Computed values

Task: estimate the PBE0-D3(BJ)//ωB97X-D3(BJ) result for gaseous TiCl2(OtBu) (name: (tert-butoxo)dichlorotitanium) (remark: not checked against measurements).
Answer: vertical ionisation energy (VIE) 8.18 eV, IE_ad 7.86 eV, E(neutral) − E(anion) with both at the neutral equilibrium geometry 0.77 eV, EA_adiab 1.27 eV and first VDE of the corresponding monoanion 1.75 eV

Q: What does LC-ωPBE give for an As DB with one Al, one Ga and one In back bond near the Al2O3/As-terminated In0.5Ga0.5As(001) interface (1.0 Å into the In0.5Ga0.5As from interface 2, the lower As-terminated (001) face of In0.5Ga0.5As against Al2O3, total charge 0, reaction: As• + NH3 → As-NH2 + H) (remark: one path at one site in one model; the dangling bond's spin starts on another atom; the bonds that change differ from those named; the released atom ends up bonded, not free; not checked against measurements)?
A: The forward energy barrier is 1.10 eV, the Ea,rev is 1.70 eV and the ΔE = E_final − E_initial is -0.60 eV.

Task: estimate the r2SCAN meta-GGA result for vacancy-compensated Ca-doped Pca2₁ Hf0.5Zr0.5O2, Ca on 3.12% of cation sites and vacancies on 1.56% of O sites ((111) film, in-plane biaxial strain -3%, a single quasi-random Zr16Hf15CaO63 configuration) (remark: not checked against measurements).
Answer: a-axis lattice parameter 5.199 Å, cell parameter b 5.012 Å and lattice parameter c 5.057 Å

Task: estimate the transition-state theory on optB88-vdW//r²SCAN+rVV10 (no better than guessing on published processes) result for the initial uptake of MoCl5 after the inhibitor (dimethylamino)trimethylsilane (100 Pa; a full layer wherever it stays) on clean Pt(111) surface versus an a-SiO2 surface with 4.1 OH groups per nm² (precursor pressure of 10 Pa) (remark: r2SCAN+rVV10 missed its lab check on sticking probabilities; first steps on ideal surfaces, not a film's selectivity; one patch of a glass that a learned potential made; the limits are for a further step that takes 1 s or no time; the slab has a lower form; this approach missed its lab check on selectivity; uptake on Pt(111) is rough).
Answer: lower bound on the orders of magnitude by which uptake is faster on Pt(111) than on SiO2 at 250 °C 11.2 and upper limit of log10 of the uptake rate on Pt(111) over that on SiO2 at 250 °C 13.7

Q: What does PBEsol on r²SCAN+rVV10 geometries give for K in place of Pb at the 180° domain wall on (100) in tetragonal PbTiO3 (with a and b clamped to SrTiO3, charge -1, defect at (0, 0, 0) of the non-polar parent's cell, one defect per 65 Å² of wall) (remark: not checked against measurements; uncorrected for its images' field, which can attract the wall)?
A: The Eb to the domain wall (positive if attractive) is 0.159 eV and the abs(ΔE) between the two domains is 0.000 eV.

Q: What does G₀W₀@r²SCAN + r²SCAN+rVV10 relaxation energies give for the Mo interstitial in h-BN (space group P63/mmc, no. 194) (remark: a lower state may be missing; less sure for a partly filled d or f shell; a charge may not be stable; the host's gap may be too narrow; not converged with the cell's size; not checked against measurements)?
A: The trap level Et − Ev (0/2-) is 5.87 eV.

Q: What does r²SCAN+rVV10//rev-vdW-DF2 give for the elementary step SiHCH3* + * → CH3* + SiH* on Ni(111) (remark: not checked against measurements)?
A: The reaction energy E_rxn, non-interacting separate adsorbates is 0.45 eV.

Task: estimate the r2SCAN meta-GGA result for Cl on the W site at the coincidence interface between tetragonal WSi2(110) and Ti-terminated TiN(111) (one solute per 0.71 nm² of interface, lattice-matched at 4:9 surface cells with a 0.2° twist, mismatch strain of 1.2% and 0.4% taken up by TiN) (remark: not checked against measurements; an idealized interface, with no sites tried inside the TiN; the conductor would break within itself first).
Answer: ΔEFS of a substitutional solute, bulk WSi2 site to WSi2 fracture surface (negative if bound) -6.96 eV

Q: What does transition-state theory on rev-vdW-DF2//r²SCAN+rVV10 give for the reaction O-HfCl3* + iPrOH → O-HfCl2(OiPr)* + HCl (co-reactant's ligand exchange; following O-H* + HfCl4 → O-HfCl3* + HCl; the grafted Hf is bonded to one O and one OH of the surface) on α-cristobalite SiO2(101) terminated by 4.9 non-geminal single silanol groups per nm² (surface cell area 1.63 nm²) (remark: r2SCAN+rVV10 missed its lab check on barriers; the products lie above the transition state)?
A: The base-10 logarithm of the rate constant (s⁻¹) at 400 °C, with the adsorbed state as the initial state is 7.2.

Q: What does a collision-limit estimate on ωB97M-V//PBE0-D3(BJ) give for the gas-phase reaction InMe2(OSiH3) → InMe(OSiH3) + Me (remark: not checked against measurements)?
A: The log10(k∞,max/s⁻¹) at 200 °C is -11.3, the log10(k∞,max/s⁻¹) at 300 °C is -6.2 and the log10(k∞,max/s⁻¹) at 400 °C is -2.6.

Task: estimate the RPBE//rev-vdW-DF2 result for the reaction 2 CoAl(s) + Co(CH2CHCH2)(CO)3(g) → Al2O3(s) + 3 Co(s) + 19/4 C(s) + 5/4 CH4(g) (remark: this method missed its lab check, putting depositions too far uphill).
Answer: electronic contribution to the reaction energy -8.04 eV, reaction free energy at 200 °C with each gas at 1 bar -7.33 eV, reaction free energy at 300 °C with each gas at 1 bar -7.19 eV and reaction free energy at 400 °C with each gas at 1 bar -7.03 eV

Task: estimate the ωB97M-V//ωB97X-D3(BJ) result for the gas-phase dissociation TiMeCl⁺ → TiCl + CH3⁺ (remark: not checked against measurements).
Answer: ΔE_diss(0 K) 5.13 eV

Task: estimate the PBE0-D3(BJ)//ωB97X-D3(BJ) result for the gas-phase dissociative ionization e⁻ + TeH(CF3) → TeH⁺ + CF3 + 2 e⁻ (remark: not checked against measurements).
Answer: thermochemical reaction threshold ΔE(0 K) 11.14 eV

Task: estimate the r2SCAN meta-GGA result for an O atom (neighbours Ga at 1.89 Å (which has 3 O), Zn at 1.98 Å (4 O), In at 2.09 Å (5 O); 2.6 Å from the defect) at an O vacancy (charge 0; the missing O was bonded to 2 In and 1 Ga; nearest metals Ga at 1.6 Å, In at 1.7 Å, In at 2.2 Å, Zn at 3.8 Å and In at 3.9 Å) in amorphous oxide with a metal composition of In:Ga:Zn = 2:1:1 (remark: not checked against measurements; a learned potential made the glass; with the core hole its sign may differ).
Answer: O 1s binding energy shift in the initial-state approximation, relative to the O mean in the pristine film 0.28 eV and O 1s binding energy shift without final-state effects, relative to the same atom in the absence of the defect 0.41 eV

Q: What does HSE06-D3(BJ)//r²SCAN+rVV10 with a ωB97M-V cluster correction give for the etch step (*Si)SiBr3 + *Si-Br → *Si-*Si + SiBr4(g), where the two that stay were already bonded before the step (SiBr4 leaving, with a neighbour's Br; once the site has reacted with 2 HBr) on Br-terminated Si(100)-(2×1), one Br per dimer atom (surface unit cell of 1.18 nm²) (remark: not checked against measurements; includes the strain of a crowded layer)?
A: The reaction energy with the adsorbed products as the final state is 0.21 eV.

Q: What does r2SCAN meta-GGA give for a single oxygen vacancy flanked by 2 N that substitute for 2 O, near the interface of amorphous Al2O3 on amorphous In3GaZn2O8 (d_int = 0.4 Å (in a-Al2O3, from interface #1)) (remark: one site in one model; shallow levels aren't counted; a broken-symmetry spin state)?
A: The equilibrium charge state for EF = E_VBM of a-In3GaZn2O8 is 2 e and the defect charge state with the Fermi level at the conduction band edge of amorphous In3GaZn2O8 is 0.00 e.

Task: estimate the B3LYP-D4/C-PCM with no outer waters result for the [MoCl(OH)2(H2O)3] species in an aqueous medium (quartet state, octahedral geometry).
Answer: highest harmonic frequency 3811 cm⁻¹

Q: What does ωB97M-V//ωB97X-D3(BJ) give for gaseous GeEt3 (name: triethylgermanium)?
A: The energy of the relaxed cation relative to the cation at the neutral geometry is -0.97 eV and the energy of the optimised anion relative to the vertically formed anion is -0.64 eV.

Q: What does PBE0-D3(BJ)//ωB97X-D3(BJ) give for the gas-phase dissociative ionization e⁻ + Ga(OMe)3 → Ga(OMe)2 + OCH3⁺ (rearranged) + 2 e⁻ (remark: not checked against measurements)?
A: The thermochemical reaction threshold ΔE(0 K) is 10.82 eV.

Task: estimate the scalar-relativistic r²SCAN result for an isolated neutral Cd–Cs atom pair (lowest-energy state found, ratio of the interatomic potential to the unscreened nuclear repulsion) (remark: not checked against measurements).
Answer: screening function φ(3.75 Å) -7.95e-06

Task: estimate the r2SCAN meta-GGA result for an added carbon atom in amorphous TaN (in one cell, at the highest saddle of the easiest endless path, with nearby atoms N 1.87, Ta 2.04, Ta 2.05, Ta 2.20 Å away, without zero-point energy) (remark: not checked against measurements; for H in metallic glasses such barriers are mostly above the measured ones; a learned potential made the glass).
Answer: activation energy of permeation (per atom, from diamond) 3.25 eV

Q: What does optB88-vdW on rev-vdW-DF2 geometries give for an ordered monolayer of the amine C4H11N (R-NH2 → RNH2*, R = butyl) on pristine (110) facet of Mo (surface density 3.58 molecules per nm², 1 in each cell) (remark: this kind of calculation missed its lab check; such changes were mostly too negative; noisy by about 0.05 eV)?
A: The work function shift ΔΦ on coating is -2.36 eV.

Task: estimate the DD-RSH-CAM result for the Cl interstitial in B20 RuSi (remark: a lower state may be missing; this method missed its lab check).
Answer: most positive thermodynamically stable charge state 1 e and lowest stable net charge 0.00 e

Q: What does r²SCAN+rVV10 give for a rutile-type TiO2–ZrO2 superlattice with (001) interfaces (2/2 cation-plane stacking, zero stress, I-4 symmetry) (remark: not checked against measurements)?
A: The effective coordination number (ECN) of zirconium is 6, the largest zirconium shift from the ideal position is 0.07 Å and the largest oxygen shift from the ideal position is 0.12 Å.

Task: estimate the HISS + one-dimensional multiphonon theory with HSE06 coupling result for a vacant Ga site in wurtzite GaN (M_tot = 2 μ_B at q = -1, M_tot = 1 μ_B at q = -2) (remark: from an extrapolated curve; other routes probably dominate; such values missed their lab check badly, and real capture can be far faster).
Answer: hole trapping cross-section at room temperature, direct multiphonon mechanism, trap charge -2 before capture 2.3e-21 cm²

Task: estimate the ωB97M-V//ωB97X-D3(BJ) result for the gas-phase ion-pair formation e⁻ + InMe(O2CH) → In(O2CH)⁺ + CH3⁻ + e⁻ (remark: not checked against measurements).
Answer: thermochemical reaction threshold ΔE(0 K) 9.79 eV

Task: estimate the r²SCAN with HSE06 band edges + a polaron self-interaction correction result for Bi at the Ta position in B-Ta2O5 (remark: spin-orbit coupling matters here, and is left out; the host's gap is unsure; the carriers probably lie mostly on the host's atoms).
Answer: trap level Et − Ev (+/0) 0.67 eV and donor ionization energy (+/0) 4.07 eV

Q: What does r2SCAN meta-GGA give for an O atom (bonded to 1 In, 1 Ga and 2 Zn; 2.98 Å from the defect) at interstitial H (charge +1; as a hydroxyl; nearest metals Zn at 2.4 Å, Zn at 2.4 Å, In at 2.7 Å, In at 2.8 Å and In at 2.8 Å) in amorphous oxide with a metal composition of In:Ga:Zn = 2:1:3 (remark: such values missed their lab check; a learned potential made the glass; the sign means little, as η is near 1)?
A: The ¹⁷O NMR quadrupolar coupling parameter C_Q is 2.13 MHz and the quadrupolar asymmetry is 0.99.

Task: estimate the DFT (PBEsol) result for anti-site disordering in Ru2Al3 (space group I4/mmm, no. 139) (LRO parameter 0.00, ordered = 1, random = 0) (remark: the lattice partly rebuilt itself on relaxing; a cell changed shape, which a film might not allow).
Answer: smallest nearest-neighbour separation between ruthenium atoms 2.52 Å, minimum interatomic distance r_min for Ru-Al pairs 2.35 Å and smallest nearest-neighbour separation between aluminum atoms 2.44 Å

Task: estimate the rev-vdW-DF2 on r²SCAN+rVV10 geometries result for one CO2 molecule in organosilicate glass (SiCOH) with two methyl groups to three Si (modelled as Si27C18O45H54) (at one cell's lowest site, centred 2.6 Å from the nearest atom of the undisturbed glass, closest contact O to H 2.51 Å) (remark: not checked against measurements; the glass is a bond-switching model).
Answer: E_sol (vs. free gas, < 0 if bound) -0.23 eV

Task: estimate the harmonic transition-state theory on rev-vdW-DF2 result for the reaction Al(N(CH3)2)(acac)* → Al(N(CH3)2)* + acac* on Al-terminated θ-CuAl2(001) (acac: acetylacetonate) (remark: this method missed its lab check on barriers; the surface itself rearranges; DFT didn't follow the whole path).
Answer: 300 °C reverse rate constant per site at unit coverages, log10(k/s⁻¹) 7.1

Q: What does HSE06 hybrid DFT give for missing O atom with 2 H atoms added, near the boundary of amorphous Al2O3 on amorphous InGaZn4O7 (d_int = 0.4 Å (in a-Al2O3, from interface #2)) (remark: one site in one model; the passivant doesn't stay bonded at the defect)?
A: The net spin magnetic moment in charge state +4 is 0.00 μ_B.